According to DFT (r2SCAN), the Si vacancy on the Mo/Si-terminated (103) surface of C11b MoSi$_2$ (without surface reconstruction) (remark: not checked against measurements; may include the magnetism of the slab's underside; uses lower magnetic states in which it wasn't relaxed; this ideal face wouldn't be stable in equilibrium) has a Vineyard attempt frequency (across [010]) of 99 THz and a magnitude of the saddle's imaginary frequency (across [010]) of 2.3 THz. According to r2SCAN on HSE06 geometries, a substitutional O impurity at the N site adjacent to a substitutional Hf impurity at the Al site (ON–HfAl) in wurtzite aluminum nitride (charge +1, spin 1/2, about C1 symmetry, nucleus: O with 3 Al at 1.86 to 2.02 Å and 1 Hf at 2.13 Å, part of the defect, 2.13 Å from the atom with the most spin) has a quadrupole coupling eQVzz/h of ¹⁷O of -1.46 MHz and a net spin on the atom (in its Voronoi cell) of 0.093 electrons. At the rev-vdW-DF2 level, Hf in place of one Mo atom 2.5 Å below the Mo(111) surface shows a height of Hf above the clean surface's top atoms of -2.47 Å, a displacement of Hf from the lattice site of 0.02 Å, a distance from Hf to the nearest Mo of 2.61 Å, a Bader charge of Hf of 1.03 e and a largest displacement of a host atom of 0.14 Å. According to DFT (r2SCAN), a Zn atom (bonded to 4 O; 3.09 Å from the defect) at an O vacancy holding two H (charge 0; as two H on metals; the missing O was bonded to 4 Zn; nearest metals Zn at 1.7 Å, Zn at 2.0 Å, Zn at 2.1 Å, Zn at 2.6 Å and In at 3.1 Å) in amorphous In-Zn-O with In:Zn = 1:5 (remark: not checked against measurements; a learned potential made the glass; with the core hole its sign may differ) has an initial-state Zn 1s binding-energy shift (relative to its element's mean in the defect-free film) of 0.03 eV and an initial-state Zn 1s binding-energy shift (relative to the same atom without the defect) of -0.10 eV. At the r2SCAN+rVV10 level, antipolar orthorhombic (Pbca) ZrO2 with N on 3.12% of the anion sites and H on 3.12% of the anion sites (stress-free, Zr32O60N2H2 cell) shows a mean Bader charge of Zr of 2.67 e, a mean Bader charge of O of -1.35 e, a mean Bader charge of N of -1.67 e and a mean Bader charge of H of -0.65 e. According to r2SCAN on r2SCAN+rVV10 geometries, an F atom (bonded to W; F-W 1.87 Å) of intact adsorbed WF6 on bare W(110) (coverage 0.88 per nm²) (remark: at best metastable, as a reacted form is lower) has a Bader charge of F (ground state) of -0.59 e. At the HSE06 ΔSCF on r2SCAN geometries level, an O atom (neighbours Ga at 1.84 Å (which has 4 O), Zn at 1.87 Å (4 O), Ga at 1.95 Å (3 O); 3.39 Å from the defect) at an O vacancy holding one H (charge -1; as H on metal; the missing O was bonded to 1 Ga and 3 Zn; nearest metals Zn at 1.9 Å, Zn at 2.0 Å, Ga at 2.1 Å, Zn at 2.7 Å and Ga at 2.8 Å) in amorphous multicomponent oxide with In, Ga and Zn cations in a mole ratio of 1:3:6 (remark: not checked against measurements; a learned potential made the glass; metals trap two of the electrons, and in HSE06 such forms are almost never as stable as charge +1; without the cell's charged background, about 0.2 eV higher per unit of positive charge) shows a core-level O 1s binding-energy shift (relative to its element's mean in the defect-free film) of -0.12 eV. At the RPBE//rev-vdW-DF2 level, CH$_3$CH(CH$_3$)OH* decomposition to CH$_3$CH(CH$_2$)OH* + H* over Rh(111) in the presence of coadsorbed ethylcyclopentadienyl (EtCp) at 1.9 nm⁻² (1.57 nm² surface supercell) shows an activation barrier from the adsorbed reactant of 1.02 eV. According to ωB97M-V//PBE0-D3(BJ), the gas-phase reaction MoCl5(NiPr2) → MoCl5 + NiPr2 (remark: not checked against measurements; unsure, as CCSD(T) disagrees; spin-contaminated) has a Gibbs energy of reaction at 298 K and 1 bar of 20 kJ/mol and a Gibbs energy of reaction at 500 K and 1 bar of -23 kJ/mol. At the DFT (r2SCAN) level, Nb substituting for Rh at the Σ3 (111)[1$\bar{1}$0] symmetric tilt grain boundary in RhAl with the CsCl structure (solute coverage of one atom per 0.61 nm²) (remark: not checked against measurements; the fracture surfaces are metastable) shows a Rice-Wang change in the work of separation per solute atom (negative if embrittling) (solute left where the cleavage finds it) of 0.29 eV, a change in the work of separation per area (solute left where the cleavage finds it) of 0.08 J/m² and a free-surface segregation energy from a substitutional site in bulk RhAl (negative if bound) (solute left where the cleavage finds it) of -1.33 eV. According to DFT (r2SCAN), Cl trapped at a vacancy of Ru in RuTi (space group Pm-3m) (Cl next to 4 Ti and 1 Ru, including the vacancy's formation, Cl taken from HCl with release of H2, removed Ru referred to the pure element) (remark: not checked against measurements) has a solution energy (without zero-point energy) of 4.31 eV and a solution energy (with zero-point energy) of 4.32 eV. At the PBEsol ΔSCF on r2SCAN+rVV10 geometries level, a surface Zr atom (bonded to 6 O, and to S of the adsorbate; 1.3 Å below the adsorbate-free surface's top heavy atom) beside reacted MeSH (split into CH3S (on Zr) and H (on O)) on bare, unpassivated ($\bar{1}$11) surface of the monoclinic polymorph of ZrO$_2$ (adsorption density 0.75 nm⁻²) (remark: its lab check passed, but had no case like this; its calibration, in a metal, may not carry over; other products may be lower; less sure for a transition metal in a compound) shows a core-level Zr 3d5/2 binding energy (from the vacuum level of the adsorbate-free surface, calibrated to one measured line) of 186.24 eV. According to DFT (r2SCAN), an O atom (bonded to 1 In, 1 Ga and 2 Zn; 3.05 Å from the defect) at interstitial H (charge -1; as H on metal; nearest metals Ga at 1.7 Å, In at 1.9 Å, In at 2.3 Å, Zn at 3.2 Å and Ga at 3.5 Å) in amorphous multicomponent oxide with In, Ga and Zn cations in a mole ratio of 3:1:2 (remark: not checked against measurements; a learned potential made the glass; usually not the lowest form at this charge; without the cell's charged background, about 0.2 eV higher per unit of positive charge; with the core hole its sign may differ) has an initial-state O 1s binding-energy shift (relative to its element's mean in the defect-free film) of 0.47 eV and an initial-state O 1s binding-energy shift (relative to the same atom without the defect) of 0.08 eV. According to transition-state theory on r2SCAN+rVV10, a phosphorus adatom on copper (110) (remark: this method missed its lab check on barriers) has a rate per path of hopping in the easiest direction (25 °C) of 340000 s⁻¹, a rate per path of hopping in the easiest direction (100 °C) of 9e+06 s⁻¹, a rate per path of hopping in the easiest direction (250 °C) of 3.8e+08 s⁻¹ and a rate per path of hopping in the easiest direction (400 °C) of 3e+09 s⁻¹. According to r2SCAN with semicore states, an O atom (bonded to 3 In and 1 Zn at 2.00 to 2.55 Å) in amorphous In-Zn-O with In:Zn = 2:1 (pristine, quenched model 7) (remark: such values missed their lab check; a learned potential made the glass) has a quadrupole coupling C_Q of ¹⁷O of 2.74 MHz. At the rev-vdW-DF2 level, the H-transfer step from adsorbed CHCHCHCHCHCH to the Pt(111) surface, CHCHCHCHCHCH* → CHCHCHCHCHC* + H* shows a C-H distance in the transition state (breaking bond) of 1.47 Å, a magnitude of the transition state's imaginary frequency (rigid slab) of 732 cm-1, a net Bader charge on the adsorbate in the transition state of -0.12 e and a zero-point correction to the forward barrier of -0.16 eV. At the DFT (r2SCAN) level, a substitutional Zr impurity at the Al site adjacent to a substitutional La impurity at the Al site (ZrAl–LaAl) in corundum (aluminium oxide) (global-minimum configuration found for each charge state) (remark: its two charges lie on unlike sites or axes; not checked against measurements) shows a transition level above valence band (0/-1) of 6.17 eV, a pressure coefficient of the transition level's height above the valence band (0/-1) of 20 meV/GPa and a pressure coefficient of the transition level's depth below the conduction band (0/-1) of 30 meV/GPa. According to HSE06 on r2SCAN geometries, an O atom (bonded to 2 In and 2 Zn; 3.29 Å from the defect) at an O vacancy (charge +2; the missing O was bonded to 2 In and 2 Zn; nearest metals In at 2.4 Å, In at 2.4 Å, Zn at 2.6 Å, Zn at 3.4 Å and Zn at 3.5 Å) in amorphous multicomponent oxide with In, Ga and Zn cations in a mole ratio of 2:1:3 (remark: such values missed their lab check; a learned potential made the glass) has a quadrupole coupling C_Q of ¹⁷O of 4.06 MHz. According to r2SCAN with HSE06 band edges, Mn on Al's site in rhombohedral LaAlO3 (space group R-3c) (remark: a further charge may be stable; this method missed its lab check) has a highest stable charge of 1 e and a lowest stable charge of -1 e. At the hybrid DFT (HSE06) level, Ga on Si's site near the interface of SiO2 on the polar faces of Al0.25Ga0.75N (5.8 Å into the amorphous SiO2 from interface 2, the N face, (000-1), of Al0.25Ga0.75N against SiO2, at a site bonded to 4 O) (remark: one site in one model; includes a wider rearrangement of the stack; involves a charge at which the stack's own anions bond to each other; not converged with the cell's size; this method missed its lab check) shows an effective correlation energy U (charge +1) of 0.32 eV. At the HSE06 on r2SCAN geometries level, a Ga atom (bonded to 4 O; 2.83 Å from the defect) at interstitial H (charge -1; as H on metal; nearest metals Zn at 1.7 Å, In at 1.8 Å, Ga at 2.8 Å, Ga at 2.9 Å and Ga at 3.4 Å) in amorphous In-Ga-Zn oxide (In:Ga:Zn = 1:4:1) (remark: such values missed their lab check; a learned potential made the glass; usually not the lowest form at this charge) shows a quadrupole coupling C_Q of ⁷¹Ga of -15.6 MHz. According to DFT (LDA), monoclinic (P21/c) Hf0.5Zr0.5O2 with Sc on 6.25% of the cation sites and P on 6.25% of the cation sites (stress-free, one quasi-random Hf14Zr14Sc2P2O64 cell) (remark: not checked against measurements) has a shortest edge of the pseudocubic cell of 5.096 Å, a middle edge of the pseudocubic cell of 5.108 Å and a longest edge of the pseudocubic cell of 5.276 Å. At the HISS level, an As dangling bond (backed by two Ga) with O in place of the As near the interface of Al2O3 on As-terminated GaAs(001) (at a depth of 0.7 Å in GaAs, measured from interface 1 between its upper As-terminated (001) face and Al$_2$O$_3$) (remark: one site in one model; not checked against measurements) shows a passivation reaction energy (negative if exothermic) exchanging atoms with O2 molecules and grey As (Fermi level at mid-gap of GaAs) of -1.81 eV. According to DD-r2SCAN, interstitial O adjacent to interstitial H (O$_{i}$–H$_{i}$) in bixbyite indium sesquioxide (space group #206) (spin state with total moment 1 μB for defect charge +2 and 0 μB for defect charge +1, metastable form of the defect at charge +1) (remark: the pair isn't bound at some charges; the host also self-traps holes; such barriers missed their lab check, and real ones can be far lower) has a classical capture barrier from the configuration-coordinate curves (hole capture at charge +1) of 0.01 eV and a Marcus capture barrier (hole capture at charge +1) of 0.02 eV.